Calculated properties

Compound, Symmetry, Case, Theory, Remark, Highest Γ-point phonon frequency [cm-1]
NbW2, C2/m, -, DFT (r2SCAN), without LO-TO splitting, 264
Ga2AlAs3, I-4m2, under 1 GPa, DFT (r2SCAN), without LO-TO splitting, 386
B27 titanium monosilicide, -, -, DFT (r2SCAN), without LO-TO splitting, 465
Rb4AuI2Cl, P2/m, -, DFT (r2SCAN), without LO-TO splitting, 101
Sc3PtGa2Al3, P-62m, -, PET-OMat-S (machine-learned potential), without LO-TO splitting, 356
V2TiSiC4, P3m1, uniaxially strained by +0.75% along [0001], DFT (r2SCAN), without LO-TO splitting, 739
ordered Sn0.5Ge0.5S0.25Te0.75, R3m, (0001) plane strained biaxially by +3%, DFT (PBEsol), without LO-TO splitting, 190
ordered Mg0.5Cd0.5SnP2, I-4, -, PET-OMat-S (machine-learned potential), without LO-TO splitting, 349
Cu3Au-type PtNi3, -, (001) plane strained biaxially by +1%, DFT (r2SCAN), without LO-TO splitting, 251
Si3C, Imm2, -, Tersoff (force field), without LO-TO splitting, 1251
Rb3NaAuICl2, Pm, shear strain of +2.25% between the [100] and [010] directions, PET-OMAD-S (machine-learned potential), without LO-TO splitting, 147
WPtCu, P4/nmm, (110) plane strained biaxially by -2%, DFT (PBEsol), without LO-TO splitting, 252
Mg2ZnN2, C2/m, -, SevenNet-l3i5 (machine-learned potential), without LO-TO splitting, 602
Sc3Pd2Zn, P4/mmm, -, DFT (PBEsol), without LO-TO splitting, 257
TaAu3, Pmmn, -, DFT (r2SCAN), without LO-TO splitting, 168
PtCd5, P-6m2, -, PET-OMat-S (machine-learned potential), without LO-TO splitting, 163